{"formula": "Au2ScY2", "sg": "P4/mbm", "case": "neutral oxygen interstitial, 30-atom supercell, referenced to the pure elements", "xc": "hybrid DFT (HSE06)", "remark": "doubtful: it includes the strain energy of another functional's geometry", "formation energy [eV]": -6.11}
{"formula": "In6NPSb4", "sg": "Pmm2", "case": "neutral indium vacancy defect (next to 2 P and 2 Sb), 24-atom supercell, referenced to the pure elements", "xc": "DFT (PBEsol)", "formation energy [eV]": 2.61}
{"formula": "BiLa4As2Se", "sg": "P2/m", "case": "neutral arsenic on the selenium site, 32-atom supercell, referenced to the pure elements", "xc": "hybrid DFT (HSE06)", "remark": "doubtful: it includes the strain energy of another functional's geometry", "formation energy [eV]": 0.95}
{"formula": "Ga2CuSc2", "sg": "P4/mbm", "case": "neutral gallium on the copper site, 30-atom supercell, referenced to the pure elements", "xc": "DFT (r2SCAN)", "formation energy [eV]": -0.79}
{"formula": "SnRuLa", "sg": "C2/m", "case": "neutral ruthenium vacancy defect, 36-atom supercell, referenced to the pure elements", "xc": "DFT (r2SCAN)", "formation energy [eV]": 0.30}
{"formula": "Hg3Tl2Se4", "sg": "C2/c", "case": "neutral thallium vacancy defect, 36-atom supercell, referenced to the pure elements", "xc": "BEEF-vdW", "remark": "doubtful: it includes the strain energy of another functional's geometry", "formation energy [eV]": 1.53}
{"formula": "AuNiV2", "sg": "P4/mmm", "case": "neutral vanadium on the nickel site, 32-atom supercell, referenced to the pure elements", "xc": "PET-OMat-S (machine-learned potential)", "formation energy [eV]": 0.60}
{"formula": "Al5Ga2As7", "sg": "Cm", "case": "neutral arsenic self-interstitial, 42-atom supercell, referenced to the pure elements", "xc": "SOGGA", "remark": "doubtful: it includes the strain energy of another functional's geometry", "formation energy [eV]": 3.13}
{"formula": "SnCdO2", "sg": "Pmm2", "case": "neutral cadmium on the tin site (site 1 of 2), 24-atom supercell, referenced to the pure elements", "xc": "HSE06+D3(BJ)", "remark": "doubtful: it includes the strain energy of another functional's geometry", "formation energy [eV]": 1.49}
{"formula": "Au2Pd6Pt", "sg": "C2/m", "case": "neutral gold vacancy defect, 36-atom supercell, referenced to the pure elements", "xc": "DFT (r2SCAN)", "formation energy [eV]": 1.36}
{"formula": "BiZr2O2", "sg": "I4/mmm", "case": "neutral bismuth vacancy defect, 25-atom supercell, referenced to the pure elements", "xc": "TM", "remark": "doubtful: it includes the strain energy of another functional's geometry", "formation energy [eV]": 2.72}
{"formula": "Bi5SbTe9", "sg": "P3m1", "case": "neutral bismuth vacancy defect (site 1 of 5), 45-atom supercell, referenced to the pure elements", "xc": "r2SCAN+D3(BJ)", "formation energy [eV]": 2.82}
{"formula": "Al3Mo4", "sg": "I4/mmm", "case": "neutral aluminum vacancy defect (next to 4 Al and 10 Mo), 35-atom simulation cell, Al-rich chemical potentials", "xc": "PET-MAD-S 1.6 (machine-learned potential)", "formation energy [eV]": 3.34}
{"formula": "Ga2Mo3VC2", "sg": "P3m1", "case": "neutral molybdenum vacancy defect (site 2 of 3), 32-atom supercell, referenced to the pure elements", "xc": "optB88-vdW", "remark": "doubtful: it includes the strain energy of another functional's geometry", "formation energy [eV]": 0.91}
{"formula": "yttrium platinum borocarbide (YPt2B2C)", "sg": "I4/mmm", "case": "neutral carbon self-interstitial, 30-atom supercell, referenced to the pure elements", "xc": "DFT (r2SCAN)", "formation energy [eV]": 2.79}
{"formula": "IrV7", "sg": "I4/mmm", "case": "neutral iridium on the vanadium site (site 1 of 3), 32-atom simulation cell, V-rich chemical potentials", "xc": "GAM", "remark": "doubtful: it includes the strain energy of another functional's geometry", "formation energy [eV]": 0.79}
{"formula": "AgCu8Se6", "sg": "R-3", "case": "neutral Cu interstitial, 30-atom cell, from the pure elements", "xc": "DFT (r2SCAN)", "formation energy [eV]": 0.28}
{"formula": "NbTaO4", "sg": "I4_1", "case": "neutral oxygen vacancy defect (site 4 of 4), 24-atom supercell, referenced to the pure elements", "xc": "SCAN+rVV10", "remark": "doubtful: it includes the strain energy of another functional's geometry", "formation energy [eV]": 6.52}
{"formula": "SnCdCu2S3Se", "sg": "Cm", "case": "neutral selenium vacancy defect, 32-atom supercell, referenced to the pure elements", "xc": "SevenNet-0 (machine-learned potential)", "formation energy [eV]": 1.44}
{"formula": "Ga4In3P6As", "sg": "Cm", "case": "neutral indium vacancy defect (site 3 of 3), 28-atom supercell, referenced to the pure elements", "xc": "r2SCAN+D3(BJ)", "remark": "doubtful: it includes the strain energy of another functional's geometry", "formation energy [eV]": 4.59}
{"formula": "Pt2TiHfSe8", "sg": "P2/m", "case": "neutral platinum vacancy defect (site 1 of 2), 24-atom supercell, referenced to the pure elements", "xc": "MACE-MPA-0 (machine-learned potential)", "remark": "doubtful: it includes the strain energy of another functional's geometry", "formation energy [eV]": 3.25}
{"formula": "MgFeRh4Al2", "sg": "P4/mmm", "case": "neutral Mg-on-Al antisite (site 2 of 2), 32-atom cell, from the pure elements", "xc": "hybrid DFT (HSE06)", "remark": "doubtful: it includes the strain energy of another functional's geometry", "formation energy [eV]": 1.63}
{"formula": "Al7PAs6", "sg": "R3m", "case": "neutral arsenic vacancy defect (site 4 of 6), 42-atom supercell, referenced to the pure elements", "xc": "SevenNet-l3i5 (machine-learned potential)", "formation energy [eV]": 3.62}
{"formula": "PdPt4MgSb", "sg": "P4/mmm", "case": "neutral antimony on the platinum site, 28-atom supercell, referenced to the pure elements", "xc": "hybrid DFT (HSE06)", "remark": "doubtful: it includes the strain energy of another functional's geometry", "formation energy [eV]": 0.87}
{"formula": "ZnCd2MgSe4", "sg": "P-42m", "case": "neutral selenium vacancy defect, 32-atom supercell, referenced to the pure elements", "xc": "DFT (PBEsol)", "formation energy [eV]": 2.79}
{"formula": "Cu2Mg2Ca", "sg": "C2/m", "case": "neutral magnesium on the copper site, 45-atom supercell, referenced to the pure elements", "xc": "SevenNet-l3i5 (machine-learned potential)", "formation energy [eV]": 0.67}
{"formula": "MoWTa2C4", "sg": "P3m1", "case": "neutral tantalum on the tungsten site, 32-atom supercell, referenced to the pure elements", "xc": "hybrid DFT (HSE06)", "remark": "doubtful: it includes the strain energy of another functional's geometry", "formation energy [eV]": -0.09}
{"formula": "Ga3Zr10Sb3", "sg": "P-62m", "case": "neutral zirconium vacancy defect (8-fold site), 32-atom supercell, referenced to the pure elements", "xc": "LAK", "remark": "doubtful: it includes the strain energy of another functional's geometry", "formation energy [eV]": 1.73}
{"formula": "Fe3RuSr4O12", "sg": "P4/mmm", "case": "neutral oxygen vacancy defect (site 4 of 4), 40-atom supercell, referenced to the pure elements", "xc": "DFT (r2SCAN)", "formation energy [eV]": 2.86}
{"formula": "VTi2Si6", "sg": "C222", "case": "neutral vanadium on the silicon site (next to 5 Si, 2 Ti and 3 V), 36-atom supercell, referenced to the pure elements", "xc": "BEEF-vdW", "remark": "doubtful: it includes the strain energy of another functional's geometry", "formation energy [eV]": 1.41}
{"formula": "MoTi7C4", "sg": "R3m", "case": "neutral titanium self-interstitial, 24-atom supercell, referenced to the pure elements", "xc": "r2SCAN-L", "remark": "doubtful: it includes the strain energy of another functional's geometry", "formation energy [eV]": 4.80}
{"formula": "TaCs2Br6", "sg": "Fm-3m", "case": "neutral cesium vacancy defect, 36-atom supercell, referenced to the pure elements", "xc": "DFT (PBEsol)", "formation energy [eV]": 2.42}